{"formula": "tetragonal Cs2AsBr5", "sg": "I4mm", "case": "Ba dopant on a Cs site (Ba_Cs), 1-in-8 replacement", "xc": "r2SCAN", "cell length a [angstrom]": 7.951, "lattice constant c [angstrom]": 9.847, "mean dopant-site bond length (CN = 10) [angstrom]": 3.589, "change in cell volume per atom [%]": -3.441}
{"formula": "Ga9TeSe5S3", "sg": "P31m", "case": "middle pair", "xc": "BEEF-vdW", "remark": "doubtful: it includes the strain energy of another functional's geometry", "E_int of the pair (< 0 for attraction) [eV]": -0.067}